Simulation summary

Crystal; Symmetry; System; Method; V/N [Å^3/atom]
tetragonal NaLi2CuTiSe4; P-42m, tetragonal; at a pressure of 2 GPa; CHGNet 0.3.0 (machine-learned potential); 23.4
cubic CuIn; Pm-3m, cubic; -; MACE-MPA-0 (machine-learned potential); 17.8
monoclinic Pt2PdNiSi4; Pm, monoclinic; (010) biaxial strain, ε = -1.5%; LDA; 13.7
trigonal ordered Ga0.5Al0.5N; P3m1, trigonal; -; PET-MAD-S 1.6+D3(BJ) (machine-learned potential); 10.8